{"compound": "gaseous TeMePh", "system": "name: methyl(phenyl)tellurium", "method": "G0W0@ωB97X-D3(BJ)//ωB97X-D3(BJ)", "remark": "not checked against measurements", "binding energy of the occupied level numbered 14 from the HOMO, degenerate sets counted once [eV]": 17.0, "binding energy of the occupied level numbered 15 from the HOMO, degenerate sets counted once [eV]": 18.4, "binding energy of the occupied level numbered 16 from the HOMO, degenerate sets counted once [eV]": 19.6, "binding energy of the occupied level numbered 17 from the HOMO, degenerate sets counted once [eV]": 19.8, "binding energy of the occupied level numbered 18 from the HOMO, degenerate sets counted once [eV]": 22.9, "binding energy of the occupied level numbered 19 from the HOMO, degenerate sets counted once [eV]": 23.6}
{"compound": "gaseous CF3OCHF2", "system": "name: difluoromethyl trifluoromethyl ether", "method": "G0W0@ωB97X-D3(BJ)//ωB97X-D3(BJ)", "remark": "not checked against measurements", "binding energy of the occupied level numbered 14 from the HOMO, degenerate sets counted once [eV]": 39.0, "binding energy of the occupied level numbered 16 from the HOMO, degenerate sets counted once [eV]": 40.8}
{"compound": "gaseous SbMe2(NEtMe)", "system": "name: (ethylmethylamido)dimethylantimony", "method": "G0W0@ωB97X-D3(BJ)//ωB97X-D3(BJ)", "remark": "not checked against measurements", "binding energy of the occupied level numbered 14 from the HOMO, degenerate sets counted once [eV]": 19.4, "binding energy of the occupied level numbered 15 from the HOMO, degenerate sets counted once [eV]": 21.7, "binding energy of the occupied level numbered 16 from the HOMO, degenerate sets counted once [eV]": 22.6, "binding energy of the occupied level numbered 17 from the HOMO, degenerate sets counted once [eV]": 23.8, "binding energy of the occupied level numbered 18 from the HOMO, degenerate sets counted once [eV]": 27.2}
{"compound": "gaseous AlF3(SMe2)", "system": "name: (dimethyl sulfide)trifluoroaluminium", "method": "G0W0@ωB97X-D3(BJ)//ωB97X-D3(BJ)", "remark": "not checked against measurements", "binding energy of the occupied level numbered 14 from the HOMO, degenerate sets counted once [eV]": 21.2, "binding energy of the occupied level numbered 15 from the HOMO, degenerate sets counted once [eV]": 24.2, "binding energy of the occupied level numbered 16 from the HOMO, degenerate sets counted once [eV]": 26.6, "binding energy of the occupied level numbered 17 from the HOMO, degenerate sets counted once [eV]": 35.6}